DFT results

| Formula | Case | Theory | Remark | Result |
|---|---|---|---|---|
| B3 aluminum arsenide | P interstitial | DFT-HSE06 | - | d_NN(P–Al) at q = -1 2.23 Å |
| Mg_Ga–Hf_Ga defect pair at the (101̄0) 180° domain wall in wurtzite GaN | the zigzag inversion boundary IDB*, charge 0, defect at (0.333, 0.667, 0) and (-0.333, 0.333, -0.5) of the non-polar parent's cell, one defect per 99 Å² of wall | r²SCAN on r²SCAN+rVV10 geometries | not checked against measurements; a deeper place may be missing | binding energy of the defect to the domain wall, positive for attraction 0.106 eV |
| Al(111)/w-AlN(0001)/Al(111) capacitor in short circuit | 8 cation planes thick, fcc Al strained to fit the film, abrupt single-domain model, polarized from bottom to top, with one N moved from the film's outermost layer into the electrode at the top interface, one per 58 Å², neutral cell | RPBE on r²SCAN+rVV10 geometries | not checked against measurements; an electrode reconstructed | energy to transfer that N atom into the electrode 3.37 eV |
| oxidative addition RhH(CO)₃(g) + H₂O(g) → RhH₂(OH)(CO)₃(g) | - | transition-state theory with Eckart tunneling on ωB97M-V//ωB97X-D3(BJ) | this method missed its lab check on rates; may be far slower at low pressure | base-10 logarithm of the high-pressure-limit probability of reaction per collision at 100 °C -25.9; base-10 logarithm of the high-pressure-limit probability of reaction per collision at 200 °C -21.4; base-10 logarithm of the high-pressure-limit probability of reaction per collision at 300 °C -18.3; base-10 logarithm of the high-pressure-limit probability of reaction per collision at 400 °C -16.2 |
| tetragonal (P42/nmc) ZrO2 with Y on 6.25% of the cation sites and Ta on 6.25% of the cation sites | stress-free, one quasi-random Zr28Y2Ta2O64 cell | r²SCAN+rVV10 | - | Q_Bader(Y), mean 2.27 e; Q_Bader(Zr), mean 2.70 e; Q_Bader(Ta), mean 3.00 e; Q_Bader(O), mean -1.34 e |
| cubic aluminum antimonide | Te at the Sb position, charge +1, no free-carrier scattering, 1e20 defects/cm³ | r²SCAN + T-matrix and Boltzmann transport | this method missed its lab check on dopants that give free carriers; the defect's scattering is probably a little low | κ_L at 200 K 83.7 W/(m·K); κ_L at 400 K 38.7 W/(m·K); κ_L at 600 K 23.7 W/(m·K) |
| bare Ru(0001) | (benzene)(1,3-cyclohexadiene)ruthenium adsorbed on a full inhibitor layer of butanethiol (bound by BuSH → C4H9S* + ½ H2; 5.7 per nm²), 1.57 nm² cell, gas at 10 Pa | transition-state theory on optB88-vdW//r²SCAN+rVV10 | not checked against measurements; with estimated vibrations | log10 of the fractional coverage of physisorbed or chemisorbed intact molecules in equilibrium with the gas at 250 °C, not counting reactions -8.2 |
| the reaction Ta(CH3O)2(NH)* → Ta(CH3OH)(CH3O)N* on N-terminated ε-TaN(10-11) | - | rev-vdW-DF2 | this method puts whole depositions too far uphill | surface reaction energy ΔE, each adsorbate in its own cell 1.33 eV |